Computed values

RPBE//rev-vdW-DF2 gives scission of surface-bound Mo(PF3)6 into surface-bound Mo(PF3)5 and PF3 on Mo(110) predosed with I to 3.4 atoms/nm² (1.75 nm² surface supercell) (remark: a ligand is bound by another atom than usual; the barrier may be too high, as the path starts above the reactants' lowest state; only an estimate, as no saddle converged; the reactant is unbound in this method, so this means little) a transition-state energy relative to the adsorbed reactant of 1.33 eV.

rev-vdW-DF2 gives the reaction Hf(N(CH3)2)Cp(NH)* → HfCp(NH)* + N(CH3)2* on Hf/N-terminated HfN(100) (remark: this method missed its lab check) a transition-state energy relative to the adsorbed reactant of 1.38 eV.

r2SCAN+rVV10//rev-vdW-DF2 gives the elementary step Ir(CH2CHCHCH2)* + * → Ir(CH2CHCHCH)* + H* on Ir(100) (remark: the same calculation in rev-vdW-DF2 missed its lab check) a transition-state energy relative to the adsorbed reactant of 0.38 eV.

optB88-vdW//rev-vdW-DF2 gives the surface reaction PO(ads) → O(ads) + P(ads) on Rh(100) (remark: the same calculation in rev-vdW-DF2 missed its lab check) a transition-state energy relative to the adsorbed reactant of 1.53 eV.

r2SCAN+rVV10//rev-vdW-DF2 predicts that the reaction Al(acac)* → Al* + acac* on Al/Cu-terminated η2-CuAl(001) (axes b < c < a) (acac: acetylacetonate) (remark: the same calculation in rev-vdW-DF2 missed its lab check; DFT didn't follow the whole path) has a transition-state energy relative to the adsorbed reactant of 1.34 eV.

rev-vdW-DF2 gives adsorbed CCCC(CF3)O → adsorbed CCCC(CF2)O + adsorbed F on θ-CuAl2(101) with Al/Cu termination (remark: this method missed its lab check; the surface itself rearranges) a transition-state energy relative to the adsorbed reactant of 0.39 eV.

r2SCAN+rVV10//rev-vdW-DF2 gives the reaction Al(N(CH3)2)(acac)* → Al(N(CH3)2)* + acac* on Al-terminated Ni2Al3(10-11) (acac: acetylacetonate) (remark: the same calculation in rev-vdW-DF2 missed its lab check) a transition-state energy relative to the adsorbed reactant of 1.57 eV.

optB88-vdW//rev-vdW-DF2 gives the reaction CH3NC(CH3)N* → CH3CNCH3* + N* on Ni/Si-terminated NiSi(010) (axes b < a < c) (remark: the same calculation in rev-vdW-DF2 missed its lab check) a transition-state energy relative to the adsorbed reactant of 0.99 eV.